Calculated properties

- WMn2Sn (space group Fm-3m): PET-OMat-S (machine-learned potential) E_form 0.1 eV/atom
- molybdenum rhenium sulfide Mo3ReS8 (space group No. 187): LDA (remark: doubtful: it includes the strain energy of another functional's geometry) E_form -0.9 eV/atom
- thallium gallium aluminum phosphide TlGaAlP3 (space group No. 44): MACE-MPA-0 (machine-learned potential) E_form -0.3 eV/atom
- barium calcium fluoride BaCa2F6 (space group No. 164): PET-MAD-S 1.6 (machine-learned potential) E_form -4.2 eV/atom
- Br2Ge3I4 (space group No. 164): rev-vdW-DF2 E_form -0.7 eV/atom
- Ba3IrMn2O9 (space group R3m): PBEsol E_form -2.1 eV/atom
- Co8NP (space group No. 111): PET-OMat-S (machine-learned potential) E_form 0.3 eV/atom
- HgMnSeTe (space group P3m1): PBEsol E_form -0.1 eV/atom